Q: What does r2SCAN+rVV10 give for an O atom (bonded to 3 Cu of the surface) of reacted HO2 (split into OH (on Cu) and O (on Cu)) on Cu(111) (clean surface) (coverage 1.14 per nm²) (remark: other products may be lower)?
A: The minimum adsorbate–substrate bond length d(O–Cu) is 1.87 Å, the distance from O to the farthest surface Cu atom bonded to it is 1.89 Å and the height z (z = 0 at the top heavy atom of the adsorbate-free surface) is 1.2 Å.